{"formula": "isolated Au adatom on an α-Al₂O₃(0001) slab hydroxylated to 15.3 bridging OH per nm²", "xc": "r²SCAN+rVV10", "remark": "this method missed its lab check on metal adatoms", "adsorption energy from the free atom (negative if bound) [eV]": -1.022, "adsorption energy from the free atom, in one structure with a surface group's bond to H opened [eV]": -0.288}
{"formula": "reaction Ru(EtCp)(dmpd)(g) + CH3OH(g) → Ru(s) + Hdmpd(g) + EtCpH(g) + HCHO(g)", "case": "EtCpH: 1-ethylcyclopentadiene, Hdmpd: 2,4-dimethyl-1,3-pentadiene, dmpd: 2,4-dimethylpentadienyl", "xc": "optB88-vdW//rev-vdW-DF2", "remark": "this method missed its lab check, putting depositions too far uphill", "electronic reaction energy [eV]": 0.46, "reaction free energy with each gas at 1 bar (200 °C) [eV]": -0.68, "reaction free energy with each gas at 1 bar (300 °C) [eV]": -0.89, "reaction free energy with each gas at 1 bar (400 °C) [eV]": -1.10}
{"formula": "cubic Y₂O₃", "case": "chlorine substitutional on oxygen (Cl_O), charge -1, spin 1, about C1 symmetry, nucleus: Y with 5 O at 2.18 to 2.45 Å and 1 Cl at 2.66 Å, with the most spin", "xc": "HSE06 hybrid DFT", "net spin on the atom (in its Voronoi cell) [electrons]": 0.271, "net s spin on the atom (in its PAW sphere) [electrons]": 0.020, "net p spin on the atom (in its PAW sphere) [electrons]": 0.040, "net d spin on the atom (in its PAW sphere) [electrons]": 0.133, "net f spin on the atom (in its PAW sphere) [electrons]": 0.004}
{"formula": "monoclinic ZrO2", "sg": "P21/c", "case": "N on O's site, on the O site with 3 Zr neighbours at a mean 2.09 Å, net spin 0 μB at charge +3 and 1 μB at charge +2, in a metastable form at charge +3", "xc": "DD-r²SCAN + one-dimensional multiphonon theory with HSE06 coupling", "remark": "one charge is never the lowest (negative U); a lower electronic state was found; the host also self-traps holes; the repulsion is overstated; such values missed their lab check badly, and real capture can be far faster", "direct multiphonon capture cross-section at 300 K (hole capture at charge +2) [cm²]": 3.4e-19}